gas-phase dissociative electron attachment e⁻ + Si(OMe)3(dmae) → Si(OMe)2(dmae) + OCH3⁻, dmae: 2-dimethylaminoethoxo
functional: ωB97M-V//ωB97X-D3(BJ)
remark: not checked against measurements
thermodynamic energy threshold E_thr at 0 K: 3.72 eV

(0001) face of wurtzite-structure ZnO after hydroxylation, carrying 5.6 OH bridges per nm², surface O atom (bonded to H and Zn, and to Sn of the adsorbate; 0.7 Å above the adsorbate-free surface's top heavy atom) beside the adsorbed product of the step O-H* + SnI4 → O-SnI3* + HI, surface coverage 0.92 nm⁻²
functional: PBEsol ΔSCF on r2SCAN+rVV10 geometries
remark: its lab check passed, but had no case like this; the slab has an unscreened polarization field; the slab's own field lowers the top's lines by roughly 0.2 eV against the substrate's; the product may have lower forms
O 1s binding energy (referenced to the vacuum level of the adsorbate-free surface, calibrated to one measured line): 535.48 eV
XPS chemical shift of O 1s from the substrate component: 1.95 eV

hexagonal lanthanum oxide (P-3m1), Sr replacing La, spin-polarized, total moment 2 μB at charge state +1 and 1 μB at charge state 0
functional: HISS
remark: the same atoms are lower as another defect; such values missed their lab check
vertical photoluminescence energy for electron capture at charge +1: 3.80 eV

AlPt (P213), free-standing 0.73 nm thick (100) film, 6 atomic layers thick, Al/Pt termination on both sides, each cut 0.92 Å above the adjacent Al/Pt layer, ordered H adsorption on the top side at a coverage of 4.2 atoms/nm²
functional: RPBE on rescaled r2SCAN geometries
remark: not checked against measurements
[E(slab + n H) − E(slab) − (n/2) E(H2)]/n without ZPE: -0.10 eV

amorphous InGaZnO4 (cooled at 3 K/ps), In atom (bonded to 6 O; 3.91 Å from the defect) at an O vacancy holding one H (charge +1; as H on metal; the missing O was bonded to 1 In, 1 Ga and 1 Zn; nearest metals Zn at 1.8 Å, In at 2.0 Å, Ga at 2.5 Å, Ga at 3.3 Å and In at 3.7 Å)
functional: HSE06 on r2SCAN geometries
remark: such values missed their lab check, which had only other elements; a learned potential made the glass; the sign means little, as η is near 1
¹¹⁵In quadrupole coupling C_Q (eQV_zz/h): 85 MHz

intermediate in the gas-phase formation of WHBr4 and Al(CH3)2Br from WBr5 and AlH(CH3)2 via ligand exchange, doublet, with both the old and the new bonds, off the path
functional: ωB97X-V
W-Br bond length (bond that breaks during the reaction): 2.76 angstrom
W-Br Mayer bond order (bond broken by the reaction): 0.50
Al-H bond length (bond that breaks during the reaction): 1.84 angstrom
Al-H Mayer bond order (bond broken by the reaction): 0.24
tungsten–hydrogen distance for the bond that the reaction forms: 1.77 angstrom
W-H Mayer bond order (bond formed by the reaction): 0.65

InP (indium phosphide), interstitial C diffusion, path: the lowest for long-range travel, charge +2
functional: r2SCAN
remark: a rival form or path lies close; this method missed its lab check
pressure derivative of the migration barrier, dE_m/dP: -3.2 Å^3
biaxial strain sensitivity of the activation energy for migration, (001) plane, tension positive, signed minimum over orientations: -37 meV/%
rate of change of the diffusion barrier with equibiaxial tensile strain in the (001) plane, highest value over orientations: 111 meV/%
(∂Em/∂ε)_min over orientations, uniaxial stress along [110], tension positive: -41 meV/%
highest change in migration barrier per unit tensile strain over all orientations, uniaxial stress along [110]: 90 meV/%

zincblende SiGe, Ni replacing Si, an ordered alloy, charge -2, spin 1, about C3v symmetry, nucleus: Ge with 1 Ni at 2.33 Å and 3 Si at 2.37 Å, 2.33 Å from the atom with the most spin
functional: DD-PBE0 on HSE06 geometries
net spin within the atom's Voronoi cell: 0.009 electrons

amorphous gallium zinc oxide with an atomic Ga:Zn ratio of 1:1, O atom (neighbours Ga at 1.85 Å (which has 3 O), Ga at 1.87 Å (4 O), Zn at 1.94 Å (4 O); 2.4 Å from the defect) at an O vacancy with one H 3.2 Å away (charge 0; as H on metal; the missing O was bonded to 2 Ga and 1 Zn; the metals nearest to the vacant site are Ga at 1.6 Å, Zn at 1.7 Å, Zn at 2.6 Å, Ga at 3.1 Å and Ga at 3.2 Å)
functional: HSE06 on r2SCAN geometries
remark: not checked against measurements; a learned potential made the glass; this form is never the stable one in HSE06
¹⁷O isotropic hyperfine coupling constant: -17.4 MHz
¹⁷O hyperfine principal value (smallest in magnitude): -9.5 MHz
principal value of A(¹⁷O) with the second-largest magnitude: -9.9 MHz
¹⁷O hyperfine principal value (largest in magnitude): -32.8 MHz

amorphous In-Ga-Zn oxide (In:Ga:Zn = 2:3:1), O atom (bonded to 2 In and 1 Ga; 2.99 Å from the defect) at an O vacancy with one H 2.5 Å away (charge -1; as H on metal; the missing O was bonded to 2 In, 1 Ga and 1 Zn; the metals nearest to the vacant site are In at 1.6 Å, Ga at 1.7 Å, Zn at 2.3 Å, In at 2.6 Å and In at 3.5 Å)
functional: r2SCAN
remark: such values missed their lab check; a learned potential made the glass; metals trap two of the electrons, and in HSE06 such forms are almost never as stable as charge +1
¹⁷O QCC (C_Q): 6.25 MHz
quadrupolar asymmetry parameter ηQ: 0.30

otherwise H-terminated Si(110), band of the antisymmetric Ge-Cl stretch of Cl bonded to Ge (2 modes per cell) at the reacting site after the step GeCl4(g) → GeCl3* + Cl* (at two bonded surface atoms (bare Si and bare Si)), cell covering 1.3 square nanometres
functional: r2SCAN+rVV10
remark: not checked against measurements; the product may have lower forms
IR band intensity per simulation cell (electric field along the surface normal): 3.8 km/mol

monoclinic hafnium oxide, complex of a Hf vacancy and an interstitial H atom, spin-polarized, total moment 1 μB at charge state -2 and 0 μB at charge state -3
functional: r2SCAN
remark: one charge is never the lowest (negative U); this method missed its lab check
charge-state transition level (2−/3−) referenced to the VBM: 0.83 eV
charge-state transition level (2−/3−) under the CBM: 3.76 eV

wurtzite AlN (P63mc), Ga on Al's site next to a vacancy of N, net spin 1 μB at charge +2 and 0 μB at charge +1
functional: r2SCAN
remark: such energies were too low in their lab check
vertical photoluminescence energy for electron capture at charge +2: 3.44 eV
Franck-Condon photoionization energy for hole release from charge +2: 1.46 eV

Mo (Im-3m), H-H pair (interstitial H), 108-site supercell, 3.14 Å apart, sharing no host neighbours, each H beside 4 Mo
functional: PBEsol on rescaled r2SCAN geometries
remark: not checked against measurements
binding energy (positive for attraction): 0.022 eV

C substituting for Si close to the interface between SiO2 and 4H-SiC(11-20), d = 0.9 Å into 4H-SiC (interface 1), bonds to 3 C + 1 O
functional: HSE06
remark: one site in one model
net spin moment, q = +2: 0.00 μ_B
shortest bond distance from the C atom, to a neighbouring O, charge state +2: 1.297 angstrom
intrinsic atomic orbital (IAO) partial charge of C in charge state +2: 0.40 e

germanium (100) surface in the 2×1 reconstruction with one hydrogen atom bonded to each dimer atom, Si atom (in C4H13N2Si; bonded to H and 2 N, and to Ge of the surface) of the adsorbed product of the step Ge-H* + SiH(NMe2)3 → Ge-SiH(NMe2)2* + HNMe2, surface coverage 0.78 nm⁻²
functional: HSE06 ΔSCF on r2SCAN+rVV10 geometries
remark: not checked against measurements; the product may have lower forms
Si 2p3/2 CLS vs. Si bonded to H and 3 N in gas-phase SiH(NMe2)3: -1.19 eV

rearranged form of bare β-Si3N4(0001), one impact of a neutral 25 eV H atom, incident along the normal, aimed at a point 0.1 Å from the highest Si atom, on a line that passes 0.10 Å from Si 0.6 Å below the top and 1.66 Å from N at the top, slab at 0 K, at the moment of the greatest force on the projectile
functional: HSE06 on r2SCAN geometries
remark: not checked against measurements; the pseudopotentials make the closest collision's repulsion too low; one trajectory, not a mean
potential energy relative to the slab at rest and the projectile at infinity: 24.22 eV

reactant complex of the gas-phase reaction MoH2Cp2 + Si(CH3)(OSiH3)3 → MoH2(CH3)Cp + Si(OSiH3)3(cyclo[CHCHCHCHCH]), singlet; second reactant: a molecular model of a methyl; surface modeled: a low-k organosilicate
functional: ωB97X-D3(BJ)
ΔS with respect to the free reactants at 298 K and 1 bar: -178.1 J/(mol K)
total Hirshfeld charge of the reactant 1 fragment: 0.07 e

single Ta-for-Mo substitution 5.0 Å under the terminating Si plane of tetragonal MoSi2(112)
functional: rev-vdW-DF2
closest tantalum–molybdenum contact distance: 3.22 angstrom

(0001)-oriented wurtzite Al0.67Sc0.33N between short-circuited titanium-terminated TiN(111) electrodes, 8 cation planes thick, ordered alloy with zigzag chains of the rarer cation, rock-salt TiN strained to fit the film, single domain, with In in place of all the outermost cations at its top interface, polarized away from the top interface
functional: RPBE on r2SCAN+rVV10 geometries
remark: not checked against measurements; the electrode is strained by up to 5.6%; an interface reacted
top-contact Schottky barrier for electrons minus that of the stoichiometric contact: 1.05 eV

the reaction AlCl2* → AlCl* + Cl* on Al/Cu-terminated η2-CuAl(001) (axes b < c < a)
functional: harmonic transition-state theory on r2SCAN+rVV10//rev-vdW-DF2
remark: the same calculation in rev-vdW-DF2 missed its lab check on barriers
log10(kf/s⁻¹) at 200 °C: 5.9
log10(kf/s⁻¹) at 300 °C: 7.2
log10(kf/s⁻¹) at 400 °C: 8.1
log10 of the reverse rate coefficient in s⁻¹ per surface site at 300 °C, for unit coverages of the reacting species: 8.1

polar orthorhombic (Pca21) Hf0.5Zr0.5O2 with Ga on 12.5% of the cation sites and compensating vacancies on 3.12% of the O sites, εxx = εyy = -2% referred to the polar phase's (001) plane, this phase's own lowest-energy orientation, one SQS realization, Hf14Zr14Ga4O62
functional: PBEsol
remark: not checked against measurements
smallest of the three pseudocubic lattice parameters: 4.913 angstrom
intermediate axis length of the pseudocubic unit cell: 5.139 angstrom
longest pseudocubic lattice parameter: 5.264 angstrom

amorphous ZrO2 sandwiched between TiN(001) electrodes with 5.2 additional O atoms/nm², N atom (bonded to 5 Ti at 2.06 to 2.15 Å; 3.1 Å from the defect's centre; in the electrode's outer plane) at N on O's site (2.0 Å into the amorphous ZrO2 from the electrode's outer plane) in a stack
functional: PBEsol ΔSCF on r2SCAN geometries
remark: atoms' shifts narrowly missed their lab check; one small model of the interface
defect-induced shift in the N 1s binding energy of the same atom: -0.12 eV
initial-state component of the N 1s CLS vs. the same atom in the defect-free cell: -0.13 eV
core-hole screening contribution to the N 1s shift with respect to the same atom in the absence of the defect: 0.01 eV

gaseous Pt(PF3)2
functional: PBE0-D3(BJ)
total dipole moment: 0.56 D